Computed values

| Formula | Case | Method | Remark | Gallium-71 quadrupolar coupling C_Q [MHz] |
|---|---|---|---|---|
| amorphous InGaZnO<sub>4</sub> (a-InGaZnO<sub>4</sub>) | Ga atom (bonded to 4 O; 2.83 Å from the defect) at an O vacancy holding one H (charge +1; as H on metal; the missing O was bonded to 2 Ga and 1 Zn; nearest metals Ga at 1.8 Å, Zn at 2.0 Å, Ga at 2.8 Å, In at 2.9 Å and In at 3.4 Å) | HSE06 on r2SCAN geometries | such values missed their lab check; a learned potential made the glass; includes a lasting rearrangement of the glass; the sign means little, as η is near 1 | 18.7 |